Computed values

Formula & Space group & Theory & Result \\
\hline
Fe2Ru3Ir7 & Fmmm & DFT (r2SCAN) & magnitude of the Fe spin magnetic moment with spin-orbit coupling 3.15 μ_B \\
CrFe5Rh6 & Immm & DFT (r2SCAN) & main component V_zz of the EFG tensor at Cr -0.89 ×10²¹ V/m²; quadrupole asymmetry parameter for chromium 0.52; Cr NQCC (absolute value) 3.23 MHz; highest nuclear quadrupole resonance frequency of chromium 1.68 MHz \\